Formula	System	Functional	Remark	Result
an isolated pair of neutral Ne and Fe atoms	lowest electronic state found, relative to the separate atoms	scalar-relativistic PBE0	not checked against measurements	V(r = 1 Å) 43.89 eV; V(r = 1.1 Å) 27.74 eV; V(r = 1.2 Å) 17.68 eV; V(r = 1.3 Å) 11.14 eV; V(r = 1.4 Å) 6.960 eV; V(r = 1.5 Å) 4.427 eV
amorphous In-Ga-Zn oxide (In:Ga:Zn = 5:1:6)	Zn atom (with a share of the trapped electrons; neighbours O at 1.90, 1.93 and 2.05 Å; nearest metal In at 2.64 Å; 4.1 Å from the defect) at interstitial H (charge -1; as a hydroxyl; nearest metals Zn at 2.1 Å, In at 2.4 Å, Zn at 2.5 Å, Zn at 2.6 Å and Zn at 2.9 Å)	HSE06 on r²SCAN geometries	such values missed their lab check; a learned potential made the glass; the structure isn't a minimum in HSE06; it may ionize in a larger cell; metals trap two of the electrons, and in HSE06 such forms are almost never as stable as charge +1; includes a lasting rearrangement of the glass	zinc-67 quadrupolar coupling C_Q -21.0 MHz; asymmetry parameter of the nuclear quadrupole interaction 0.74